{"formula": "(112̄0)-oriented ordered In₀.₅Al₀.₅P₀.₅Sb₀.₅ surface", "sg": "R3m", "case": "t_film = 4.2 Å", "xc": "r²SCAN+rVV10", "specific surface energy [J/m2]": 0.5}
{"formula": "AgAu₄Ni", "sg": "P4/mmm", "xc": "PBEsol", "incompressibility [GPa]": 169}
{"formula": "Ga₄Mn", "sg": "R3̄m", "xc": "PBEsol+DMFT", "maximum dynamically screened moment of a d shell in the paramagnetic state [μ_B]": 0.657, "largest unscreened (instantaneous) d-shell local moment [μ_B]": 1.988}
{"formula": "FrLiHgS2", "sg": "I-4m2", "xc": "TM", "remark": "doubtful: it includes the strain energy of another functional's geometry", "formation energy per atom [eV atom⁻¹]": -0.9}
{"formula": "TiTa4NbC6", "sg": "Pmm2", "case": "Sn substituting for Nb, 1 in 4", "xc": "PBEsol", "substitutional energy [eV]": 5.5}
{"formula": "alpha-Fe2O3", "sg": "R-3c", "case": "(11-20) surface, 4.7 Å film", "xc": "PBEsol", "mean density of states in a window of roughly ±0.2 eV centred on EF [states/eV per atom]": 0.762, "spin polarization P close to the Fermi level [%]": -96.42, "largest local magnetic moment (spin contribution) [μ_B]": 2.428}
{"formula": "Ru₂YLaSi₂", "sg": "P4mm", "case": "titanium replacing yttrium, on 1 of 4 sublattice sites", "xc": "rMS-RPBEl", "mean density of states in a window of roughly ±0.4 eV centred on EF [states/eV per atom]": 0.593}
{"formula": "Sc4InAlN6", "sg": "P3m1", "case": "Cd substituting for In, 1 in 4", "xc": "PET-OMat-S (machine-learned potential)", "substitutional energy [eV]": 1.1}
{"formula": "NbSn3S8", "case": "neutral Sn vacancy (site 2 of 2) in a sheet, 36-atom cell", "xc": "vdW-DF-cx", "mean density of states in a window of roughly ±0.4 eV centred on EF [states/eV per atom]": 0.295}
{"formula": "AuCsF₆", "sg": "R3̄m", "xc": "PBEsol", "calculated smallest valence-to-conduction band gap at the same k-point [eV]": 2.403}
{"formula": "Cu₂Co", "sg": "P2/m", "xc": "r²SCAN", "formation energy per atom [eV atom⁻¹]": 0.1}
{"formula": "BiHf₄AsP₂", "sg": "P6̄m2", "xc": "HISS", "mean density of states in a window of roughly ±0.2 eV centred on EF [states/eV per atom]": 0.176}
{"formula": "Sn₂TeSe₆", "sg": "C2/m", "xc": "r²SCAN+rVV10", "calculated Eg [eV]": 0.4}
{"formula": "Sn₂Pb₃Se₄Te", "sg": "R3m", "xc": "PBEsol", "Hill shear modulus [GPa]": 30.19, "E_Hill [GPa]": 75.88, "c11 [GPa]": 90.56, "c12 [GPa]": 25.17, "c13 [GPa]": 40.41, "c33 [GPa]": 74.62}
{"formula": "Al₄SrO₇", "sg": "C2/c", "case": "barium replacing strontium, on 1 of 4 sublattice sites", "xc": "HSE06", "calculated widest DOS gap near the Fermi level EF [eV]": 5.501, "calculated electronic gap between occupied and empty levels [eV]": 5.501, "expt.": "Al4SrO7 (C2/c): optical gap 5.11 eV (powder, doped with 15% Dy3+, combustion synthesis, UV absorption)"}
{"formula": "(112̄0)-oriented ordered Mg₀.₄Cd₀.₆S₀.₆Te₀.₄ surface", "sg": "R3m", "case": "t_film = 8.5 Å", "xc": "sX-LDA", "ionisation energy [eV]": 6.1}